SrPd2SnAs [P4/nmm] | DFT (PBEsol) (remark: doubtful: it relaxed to a cell whose proportions differ from the given one's by over 8%) | density of states within about 0.4 eV of the Fermi level: 0.490 states/eV per atom
FeAl2 [Fd-3m] | HSE06 hybrid DFT | density of states within about 0.4 eV of the Fermi level: 0.307 states/eV per atom